Calculations on Si at the Hf position next to a Hf-site vacancy in m-hafnia with HSE06 (remark: Si_Hf–v_Hf(-4) may not be converged; Si_Hf–v_Hf can rearrange into a lower defect) yield a defect magnetic moment μ in the q = -4 state of 0 Bohr magnetons.